Simulation summary

[MACE-MPA-0+D3(BJ) (machine-learned potential)] ScAl2B3N6 (Cm): Hill shear modulus = 82.23 GPa, Hill-averaged Young's modulus = 219.5 GPa, ν_VRH = 0.335
[r2SCAN] Mg2Zn2Se3Te (Cm), (010) surface plane, 6.3 Å slab: theoretical band-gap energy = 2.8 eV